Calculated properties

r²SCAN on HSE06 geometries run on HfO2 in Pca21, Sr on Hf's site next to interstitial H, charge 0, spin 1/2, about C1 symmetry, nucleus: Hf with 7 O at 2.01 to 2.26 Å, 2.08 Å from the atom with the most spin (remark: this charge is never the stable one; the electron may be partly the host's own) finished: net spin on the atom (in its Voronoi cell) = -0.012 electrons
r²SCAN on HSE06 geometries run on 4H-SiC in P63mc, Be on Si's site next to Ga on Si's site, 4H polytype, charge 0, spin 1/2, on the hexagonal site of Si and the hexagonal site of Si, about C1 symmetry, nucleus: C with 4 Si at 1.87 to 1.91 Å, 3.06 Å from the atom with the most spin (remark: not fully relaxed; probably depends on the cell's size) finished: net spin on the atom (in its Voronoi cell) = 0.051 electrons